Simulation summary

- La8Sn5P in I-4, Sb substituting for Sn (site 1 of 2), 1 in 10: mBEEF density of states within about 0.4 eV of the Fermi energy 0.727 states/eV per atom
- La2Ir4AsP3 in P-4m2, Ga substituting for As (GaAs), 1 in 4: r²SCAN density of states within about 0.4 eV of the Fermi energy 0.454 states/eV per atom
- PtCoO2 in R-3m: HSEsol density of states within about 0.4 eV of the Fermi energy 0.090 states/eV per atom
- BaMg6Zn4 in P-6m2, neutral Mg-site vacancy (VMg) (11-fold site), 33-atom cell: r²SCAN density of states within about 0.4 eV of the Fermi energy 0.421 states/eV per atom
- Au8In3 in C2/m, neutral H at an interstitial site (H_i), 33-atom cell: r²SCAN density of states within about 0.4 eV of the Fermi energy 0.273 states/eV per atom
- NiCo2S4 in I4_1/amd: MS0 density of states within about 0.4 eV of the Fermi energy 0.548 states/eV per atom
- TiNb2C2 in C2/c, Ag substituting for Ti (AgTi), 1 in 6: vdW-DF density of states within about 0.4 eV of the Fermi energy 0.478 states/eV per atom
- Sc2InSe in R-3m, Sn substituting for In (SnIn), 1 in 7: HSE density of states within about 0.4 eV of the Fermi energy 0.373 states/eV per atom